Calculated properties

Task: estimate the WC result for the (111) surface of Mg2C [Fm-3m] (18.8 Å film).
Answer: ionization potential 3.04 eV

Q: What does optB88-vdW give for a (110) slab of thallium gold iodide (TlAuI6) [C2/m] (slab thickness = 12.9 Å)?
A: The ionization potential is 6.21 eV.

Task: estimate the HSE06 result for the (001) surface of Lu2ZrO5 [Cmcm] (10.7 Å film).
Answer: ionization potential 5.55 eV

Q: What does r2SCAN+D3(BJ) give for a 2D form of InGa3Se3S [Pm] (1 monolayer) (remark: doubtful)?
A: The ionization potential is 6.15 eV.

Task: estimate the LDA result for a (010) slab of scandium bismuth oxide (ScBi3O6) [P21/c] (slab thickness = 9.2 Å).
Answer: ionization potential 5.76 eV

Q: What does HSE12s give for a (11-20)-oriented BeZn2Se2Te surface [P3m1] (slab thickness = 8.0 Å)?
A: The ionization potential is 6.26 eV.

Task: estimate the sX-LDA result for a 2D form of InSb3S6 [Cmc21] (2-layer slab).
Answer: ionization potential 6.35 eV

Q: What does HSE06 give for a sheet of NaSnBr3 [Cmc21] (1 layer)?
A: The ionization potential is 6.80 eV.

Q: What does LDA give for a sheet of HfSSe [Cm] (1 layer)?
A: The ionization potential is 5.94 eV.

Task: estimate the LDA result for a (010) slab of titanium gallium fluoride (TiGa2F8) [C2/m] (slab thickness = 6.9 Å).
Answer: ionization potential 7.84 eV

Task: estimate the r2SCAN result for a (001)-oriented slab of calcium titanium fluoride (CaTiF6) (approximately 8 Å thick).
Answer: ionization potential 10.03 eV

Task: estimate the r2SCAN+rVV10 result for a 2D form of MgPSe3 [R-3] (2-layer slab).
Answer: ionization potential 6.25 eV

Task: estimate the PBEsol result for a (111)-oriented slab of cesium manganese bromide (Cs2MnBr6) (about 12 Å thick, orientation given in the ordered crystal's axes, with potassium in place of the outermost cesium).
Answer: ionization potential 6.19 eV

Task: estimate the HSE06 result for a (100)-oriented high-pressure UO3 surface (slab thickness = 10.4 Å).
Answer: ionization potential 7.93 eV

Q: What does HLE17 give for a (11-20)-oriented HgIn4P4S surface [R3m] (slab thickness = 8.3 Å)?
A: The ionization potential is 6.69 eV.

Task: estimate the r2SCAN result for a (010) slab of rubidium gallium phosphide (RbGaP) [C2/m] (slab thickness = 9.9 Å).
Answer: ionization potential 2.42 eV